DFT results

Calculations on a (101)-oriented CaMgGe surface in Pnma, orthorhombic (outermost layer CaGe, subsurface Ca) with r2SCAN meta-GGA yield a γ_surf of 0.89 J/m2. Calculations on a (010)-oriented Sr7Os4O19 surface in C2/m, monoclinic (outermost layer a half-occupied layer of O, subsurface Sr7Os4O7, 12 O and Sr7Os4O7) with r2SCAN meta-GGA yield a γ_surf of 0.90 J/m2. With r2SCAN meta-GGA, we obtain for the (0001) surface of BaPd3Cu2 in P6/mmm (ending in half a plane of BaCu2 over 3 Pd) a γ_surf of 1.48 J/m2. Calculations on a (100)-oriented K2(OH)Br surface in P21/m, monoclinic (outermost layer O, subsurface 2 K) with r2SCAN meta-GGA yield a γ_surf of 0.22 J/m2. With r²SCAN+rVV10, we obtain for the (001) surface of CsBi2Br7 in P-1 (ending in Br over Br and Bi) a γ_surf of 0.29 J/m2. Calculations on a (010)-oriented double perovskite Ca2FeSbO6 surface (outermost layer 2 O, subsurface Ca) with r²SCAN+U yield a γ_surf of 1.43 J/m2. Calculations on the (01-12) surface of AgRuO3 in R-3 (ending in O over Ru) with r2SCAN meta-GGA yield a γ_surf of 1.00 J/m2. Calculations on a (101)-oriented Mn3Co4Si surface in I4/mmm, tetragonal (outermost layer a half-occupied layer of Mn, subsurface Co, Mn, Co and Si) with r2SCAN meta-GGA yield a γ_surf of 2.60 J/m2. Calculations on a (102)-oriented CsCd4As3 surface in P4/mmm, tetragonal (outermost layer Cd, subsurface Cd and As) with r²SCAN+rVV10 yield a γ_surf of 0.46 J/m2. Calculations on a (100)-oriented SrMo3O6(PO4)2 surface in P21/m, monoclinic (outermost layer Sr, subsurface O) with r²SCAN+U yield a γ_surf of 0.50 J/m2. With r²SCAN+rVV10, we obtain for a (110)-oriented rock salt strontium selenide surface in Fm-3m, cubic (outermost layer a half-occupied layer of SrSe, subsurface SrSe) a γ_surf of 0.77 J/m2. Calculations on a (10-10)-oriented Zr5ZnSb3 surface in P63/mcm, hexagonal (outermost layer Sb, subsurface Zr) with r2SCAN meta-GGA yield a γ_surf of 1.24 J/m2. Calculations on a (001)-oriented Zn3V4(PO4)6 surface in P-1, triclinic (outermost layer O, subsurface V, O and P) with r²SCAN+U yield a γ_surf of 0.80 J/m2. Calculations on a (210)-oriented NaCl-type tin monosulfide surface (outermost layer a half-occupied layer of SnS, subsurface SnS) with r2SCAN meta-GGA yield a γ_surf of 0.19 J/m2. Calculations on a (010)-oriented La2SiO4Se surface in Pbcm, orthorhombic (outermost layer La, subsurface 2 O) with r2SCAN meta-GGA yield a γ_surf of 0.96 J/m2. With r2SCAN meta-GGA, we obtain for a (100)-oriented GdAl2 surface in Fd-3m, cubic (outermost layer a half-occupied layer of Al, subsurface Gd) a γ_surf of 1.45 J/m2.